PBEsol ΔSCF on r2SCAN+rVV10 geometries gives a C atom (in C10H10O3Sc; bonded to H, 2 C and Sc; C-C 1.47 to 1.52 Å, C-Sc 2.31 Å) of the adsorbed product of the step O-Sc(C5H5)2* + O3 → O-Sc(C5H5)(C5H5O3)* (earlier: ScCp3 binds at O-H and loses Cp as CpH) on α-cristobalite SiO2(101) surface with 4.9 single silanol groups per nm² (at a coverage of 0.61/nm²) (remark: its lab check passed, but had no case like this; the product may have lower forms) a core-level C 1s binding energy (from the vacuum level of the adsorbate-free surface, calibrated to one measured line) of 289.11 eV. RPBE ΔSCF on r2SCAN+rVV10 geometries gives a C atom (in C5H4; bonded to 2 C, and to 2 Ir of the surface) of the adsorbed product of the step C5H5* → C5H4* + H* (earlier: Cp is adsorbed alone) on bare Ir(111) surface (at a coverage of 0.98/nm²) (remark: its lab check passed, but had no case like this; the product may have lower forms) a core-level C 1s binding energy (from the Fermi level, calibrated to one measured line) of 284.12 eV. RPBE ΔSCF on r2SCAN+rVV10 geometries gives a C atom (bonded to H and 2 C, and to Ta of the surface; C-C 1.49 Å, C-surface Ta 2.29 Å; one of 2 alike) of intact adsorbed benzene on clean c-TaN(100) with a distorted structure (at a coverage of 0.65/nm²) (remark: its lab check passed, but had no case like this; the thin slab distorts; the surface is metastable, as it has a lower form; the slab is probably too thin, so it may be 0.4 eV off) a core-level C 1s binding energy (from the Fermi level, calibrated to one measured line) of 284.18 eV. PBEsol ΔSCF on r2SCAN+rVV10 geometries gives a C atom (in C2H5; bonded to 3 H and C) of reacted GaEt3 (split into C4H10Ga (on As) and C2H5 (on Ga)) on GaAs(110) (clean surface) (at a coverage of 0.74/nm²) (remark: its lab check passed, but had no case like this; other products may be lower) a core-level C 1s binding energy (from the vacuum level of the adsorbate-free surface, calibrated to one measured line) of 289.28 eV. r2SCAN ΔSCF on r2SCAN+rVV10 geometries gives a C atom (in C3H9Si; bonded to 3 H and Si; one of 3 alike) of reacted SiMe3(NHSiMe3) (split into C3H10NSi (on Hf) and C3H9Si (on O)) on bare monoclinic-phase HfO2 (001) substrate (at a coverage of 0.95/nm²) (remark: its lab check passed, but had no case like this; the surface is metastable, as it has a lower form; other products may be lower) a core-level C 1s binding energy (from the vacuum level of the adsorbate-free surface, calibrated to one measured line) of 289.53 eV. r2SCAN ΔSCF on r2SCAN+rVV10 geometries predicts that a C atom (in C2H5Ga; bonded to 2 H, C and Ga) of the adsorbed product of the step O-H* + O-GaEt2* → (O)2GaEt* + C2H6 (earlier: GaEt3 binds at O-H and loses Et as C2H6) on surface-hydroxylated (0001) α-Al2O3 (areal density of bridging OH = 15.3 nm⁻²) (at a coverage of 0.73/nm²) (remark: its lab check passed, but had no case like this; the product may have lower forms) has a core-level C 1s binding energy (from the vacuum level of the adsorbate-free surface, calibrated to one measured line) of 288.38 eV. HSE06 ΔSCF on r2SCAN+rVV10 geometries gives a C atom (in C5H5; bonded to H and 2 C; C-C 1.41 to 1.45 Å; one of 2 alike) of the adsorbed product of the step MgCp2 → Mg(C5H5)* + C5H5* on clean Ge(100)-p(2×2) with buckled dimers (at a coverage of 0.78/nm²) (remark: its lab check passed, but had no case like this; the product may have lower forms) a core-level C 1s binding energy (from the vacuum level of the adsorbate-free surface, calibrated to one measured line) of 289.39 eV. PBEsol ΔSCF on r2SCAN+rVV10 geometries predicts that a C atom (in C5H5MgO3; bonded to H and 2 C; C-C 1.36 to 1.46 Å) of the adsorbed product of the step O-Mg(C5H5)* + O3 → O-Mg(C5H5O3)* (earlier: MgCp2 binds at O-H and loses Cp as CpH) on hydroxylated MgO(111), with 13.1 bridging OH per nm² (coverage 1.09 per nm²) (remark: its lab check passed, but had no case like this; the product may have lower forms) has a core-level C 1s binding energy (from the vacuum level of the adsorbate-free surface, calibrated to one measured line) of 287.86 eV.